Computed values

r²SCAN ΔSCF gives an O atom (neighbours Ga at 1.78 Å (which has 4 O), Zn at 1.97 Å (4 O), Zn at 1.97 Å (3 O); 2.96 Å from the defect) at an O vacancy holding two H (charge 0; as two H on metals; the missing O was bonded to 2 Ga and 1 Zn; nearest metals Zn at 1.7 Å, Ga at 2.0 Å, Ga at 2.7 Å, Zn at 2.8 Å and Zn at 3.5 Å) in a-InGaZnO4 at a low density of 5.24 g/cm³ (remark: not checked against measurements; a learned potential made the glass; includes a lasting rearrangement of the glass) a ΔBE(O 1s) relative to the O mean in the defect-free film of 0.25 eV.